First-principles data

InSb15Br48 in Cm, (210) surface / r²SCAN+rVV10 / surface energy 0.2 J/m2
Sm-type gadolinium metal(0001) slab / r²SCAN / surface energy 0.9 J/m2
NbW7(312) slab in P4/mmm, tetragonal / r²SCAN / surface energy 3.6 J/m2
AgMg2InSe4(100) slab in Pmn21, orthorhombic / r²SCAN+rVV10 / surface energy 0.5 J/m2